First-principles data

Within DFT (PBEsol), perovskite SrTiO3:Ba,Hf (1 Ba_Sr + 1 Hf_Ti per 8 f.u.) (one quasi-random cell, stress-free, space group R3, pseudocubic axes a ≤ b ≤ c) (remark: not checked against measurements; omits the quantum motion that keeps real SrTiO3 non-polar; includes local shifts around the defects) is found to have a mean polar displacement of Ti along a of 0.075 Å, a mean polar displacement of Ti along b of 0.075 Å and a mean polar displacement of Ti along c of 0.075 Å. Within r2SCAN+rVV10, anatase TiO2 with 1 La for Ti and 1 V for Ti in 16 formula units (lowest arrangement found, stress-free, space group P1, the ideal anatase cell's axes a ≤ b) (remark: not checked against measurements; includes local shifts around the defects) is found to have a mean polar displacement of Ti along a of 0.003 Å, a mean polar displacement of Ti along b of 0.000 Å and a mean polar displacement of Ti along c of 0.051 Å. Within r2SCAN+rVV10, Ruddlesden-Popper Sr5Ti4O13 with 1 Ti replaced by Sn per 2 formula units (zero stress, C2, axes of the ideal RP cell with a ≤ b) (remark: not checked against measurements; functionals disagree on whether it's polar; includes local shifts around the defects) is found to have a mean polar displacement of Ti along a of 0.000 Å, a mean polar displacement of Ti along b of 0.000 Å, a mean polar displacement of Ti along c of 0.002 Å and an ionic polarization from formal charges of 0.5 μC/cm². the Ruddlesden-Popper phase Ba4Ti3O10 ((001) film, 0% biaxial strain, Fmm2, axes of the ideal Ruddlesden-Popper cell with a ≤ b) was studied in DFT (PBEsol) (remark: not checked against measurements), where its mean polar displacement of Ti along a equals 0.094 Å, its mean polar displacement of Ti along b equals 0.094 Å and its mean polar displacement of Ti along c equals 0.000 Å.